{"formula": "reaction of adsorbed Al(CH3)3 with adsorbed MoOF4 to form adsorbed Al(CH3)3F and MoOF3 on Mo(110)", "xc": "RPBE//rev-vdW-DF2", "remark": "the barrier may be too low, as DFT didn't follow the whole path", "reaction barrier referenced to the separately adsorbed reactants [eV]": 0.44}
{"formula": "cyclo[CCH2CH2CCHCH2CH2CH](ads) + O(ads) → cyclo[CCCH2CH2CCHCH2CH2](ads) + OH(ads) on Ir(211)", "xc": "optB88-vdW//rev-vdW-DF2", "remark": "the same calculation in rev-vdW-DF2 missed its lab check; a much lower path may exist", "reaction barrier referenced to the separately adsorbed reactants [eV]": 1.91}
{"formula": "the reaction ScHCl2* + H* → ScCl2* + H2* on Al/Sc-terminated Al3Sc(111)", "xc": "RPBE//rev-vdW-DF2", "remark": "the saddle is only one stage's, and another may be higher; DFT didn't follow the whole path", "reaction barrier referenced to the separately adsorbed reactants [eV]": 0.85}
{"formula": "reaction Zn(C2H5)* + H* → Zn* + C2H6* on Ru(0001) precovered with 11.8 O per nm²", "case": "1.02 nm² cell", "xc": "RPBE//rev-vdW-DF2", "remark": "the barrier may be too low, as DFT didn't follow the whole path; DFT didn't follow the whole path", "reaction barrier referenced to the separately adsorbed reactants [eV]": 1.58, "E_a,rev (from separately adsorbed products) [eV]": 1.45}